DFT results

Q: What does transition-state theory on ωB97M-V//r2SCAN+rVV10 give for the reaction Si-H* + aniline → Si-NHPh* + H2 on (101)-oriented α-cristobalite SiO2 with surface Si–H species at an areal density of 4.9 nm⁻² (cell footprint 1.63 nm², gas pressure set to 10 Pa) (remark: r2SCAN+rVV10 missed its lab check on sticking probabilities)?
A: The base-10 logarithm of the per-site net rate in s⁻¹ at 150 °C, assuming no competing reactions is -17.9, the base-10 logarithm of the per-site net rate in s⁻¹ at 250 °C, assuming no competing reactions is -14.6, the base-10 logarithm of the per-site net rate in s⁻¹ at 350 °C, assuming no competing reactions is -12.3 and the base-10 logarithm of the per-site net rate in s⁻¹ at 450 °C, assuming no competing reactions is -10.7.

Task: estimate the transition-state theory on rev-vdW-DF2//r2SCAN+rVV10 result for the reaction Ta(NMe2)5 → Ta(NMe2)4* + NMe2* (Ta(NMe2)5 = pentakis(dimethylamido)tantalum) on amorphous Al2O3 surface bearing 7.2 OH groups per nm² (cell footprint 1.11 nm², gas pressure set to 10 Pa) (remark: this method missed its lab check on sticking probabilities; a higher saddle may lie on the way; a lower path may exist; crowded by its periodic images; includes a rearrangement of the surface; one patch of a glass that a learned potential made; other bonds change too; the slab has a lower form; with estimated vibrations).
Answer: base-10 logarithm of the per-site net rate in s⁻¹ at 150 °C, assuming no competing reactions -20.7, base-10 logarithm of the per-site net rate in s⁻¹ at 250 °C, assuming no competing reactions -17.4, base-10 logarithm of the per-site net rate in s⁻¹ at 350 °C, assuming no competing reactions -15.1 and base-10 logarithm of the per-site net rate in s⁻¹ at 450 °C, assuming no competing reactions -13.4

Q: What does transition-state theory on ωB97M-V//r2SCAN+rVV10 give for the reaction C2H5S2* + H* → ethanedithiol at a full inhibitor layer of 1,2-ethanedithiol (bound by ethanedithiol + NH2* → C2H5S2* + NH3; 3.4 per nm²) on amorphous Si3N4 surface with 4.3 NH2 nm⁻² and 4.3 NH nm⁻² (1.16 nm² surface unit cell) (remark: r2SCAN+rVV10 missed its lab check on layers' densities and losses; a lower path may exist; its edge-sharing tetrahedra may be unusually reactive; one patch of a glass that a learned potential made; the adsorbed product is no minimum; the products lie above the transition state; the reference surface relaxed to a lower form; the slab has a lower form; with estimated vibrations)?
A: The base-10 logarithm of the per-site net rate in s⁻¹ at 150 °C, assuming no competing reactions is -23.8, the base-10 logarithm of the per-site net rate in s⁻¹ at 250 °C, assuming no competing reactions is -15.9, the base-10 logarithm of the per-site net rate in s⁻¹ at 350 °C, assuming no competing reactions is -10.6 and the base-10 logarithm of the per-site net rate in s⁻¹ at 450 °C, assuming no competing reactions is -6.8.

Task: estimate the transition-state theory on optB88-vdW//r2SCAN+rVV10 result for the reaction [C4H10N]* + HfCp(NMe2)3 → NMe2* + [C4H10N]Hf(C5H5)(NMe2)2 (HfCp(NMe2)3 = (cyclopentadienyl)tris(dimethylamido)hafnium) at a full inhibitor layer of butylamine (bound by BuNH2 → C4H10N* + ½ H2; 6.1 per nm²) on clean Cu(111) surface (cell footprint 1.48 nm², gas pressure set to 10 Pa) (remark: not checked against measurements; a surface atom is drawn up, over an unknown barrier; an inhibitor lifts off the surface, over an unknown barrier; from a constrained structure, not a true saddle; the final products' energy is unknown; with estimated vibrations).
Answer: base-10 logarithm of the per-site net rate in s⁻¹ at 150 °C, assuming no competing reactions -27.0, base-10 logarithm of the per-site net rate in s⁻¹ at 250 °C, assuming no competing reactions -22.4 and base-10 logarithm of the per-site net rate in s⁻¹ at 350 °C, assuming no competing reactions -19.2

Q: What does transition-state theory on rev-vdW-DF2//r2SCAN+rVV10 give for the reaction Ru(tmm)(CO)3 → Ru(tmm)(CO)2* + CO* (Ru(tmm)(CO)3 = tricarbonyl(trimethylenemethane)ruthenium) at a full inhibitor layer of aniline (bound by aniline → C6H6N* + ½ H2; 2.0 per nm²), less one molecule per cell, on clean Co(0001) surface (cell footprint 1.47 nm², gas pressure set to 10 Pa) (remark: not checked against measurements; from a constrained structure, not a true saddle; with estimated vibrations)?
A: The base-10 logarithm of the per-site net rate in s⁻¹ at 150 °C, assuming no competing reactions is 4.2, the base-10 logarithm of the per-site net rate in s⁻¹ at 250 °C, assuming no competing reactions is 4.2 and the base-10 logarithm of the per-site net rate in s⁻¹ at 350 °C, assuming no competing reactions is 4.1.

Q: What does transition-state theory on r2SCAN+rVV10 give for the reaction Mo(CO)6 → Mo(CO)5* + CO on amorphous Si2N2O surface model with NH2, OH and NH groups at respective areal densities of 1.7, 3.4 and 3.4 nm⁻² (cell footprint 1.18 nm², gas pressure set to 10 Pa) (remark: this method missed its lab check on sticking probabilities; its edge-sharing tetrahedra may be unusually reactive; one patch of a glass that a learned potential made; the slab has a lower form)?
A: The base-10 logarithm of the per-site net rate in s⁻¹ at 150 °C, assuming no competing reactions is -7.5, the base-10 logarithm of the per-site net rate in s⁻¹ at 250 °C, assuming no competing reactions is -6.0, the base-10 logarithm of the per-site net rate in s⁻¹ at 350 °C, assuming no competing reactions is -5.0 and the base-10 logarithm of the per-site net rate in s⁻¹ at 450 °C, assuming no competing reactions is -4.3.

Q: What does transition-state theory on HSE06-D3(BJ)//r2SCAN+rVV10 give for the reaction O-H* + HfCl4 → O-HfCl3* + HCl on hydroxylated (0001) face of hexagonal La2O3 at an areal OH density of 10.0 nm⁻² (cell footprint 1.20 nm², gas pressure set to 10 Pa) (remark: r2SCAN+rVV10 missed its lab check on sticking probabilities; a higher saddle may lie on the way; includes a rearrangement of the surface; other bonds change too; the saddle may be that of another motion; the slab has a lower form; the surface has many forms, and lower ones may exist; with estimated vibrations)?
A: The base-10 logarithm of the per-site net rate in s⁻¹ at 150 °C, assuming no competing reactions is -4.2, the base-10 logarithm of the per-site net rate in s⁻¹ at 250 °C, assuming no competing reactions is -0.9, the base-10 logarithm of the per-site net rate in s⁻¹ at 350 °C, assuming no competing reactions is 1.3 and the base-10 logarithm of the per-site net rate in s⁻¹ at 450 °C, assuming no competing reactions is 2.9.

Task: estimate the transition-state theory on HSE06-D3(BJ)//r2SCAN+rVV10 result for the reaction Ru(tmm)(CO)3 → Ru(tmm)(CO)2* + CO (Ru(tmm)(CO)3 = tricarbonyl(trimethylenemethane)ruthenium) at a full inhibitor layer of (dimethylamino)trimethylsilane (bound by SiMe3(NMe2) + H* → SiC3H9* + C2H7N; 2.8 per nm²), less one molecule per cell, on model native oxide of Cu: Cu2O(100), bridging OH coverage 5.6 per nm² (cell footprint 1.43 nm², gas pressure set to 10 Pa) (remark: not checked against measurements; with estimated vibrations).
Answer: base-10 logarithm of the per-site net rate in s⁻¹ at 150 °C, assuming no competing reactions -20.0, base-10 logarithm of the per-site net rate in s⁻¹ at 250 °C, assuming no competing reactions -16.5 and base-10 logarithm of the per-site net rate in s⁻¹ at 350 °C, assuming no competing reactions -14.1